[DD-RSH-CAM with spin-orbit coupling] Cs2ZnGe4S10 (#82): computed excess of the least direct gap over the band gap by DD-RSH-CAM = 0.21 eV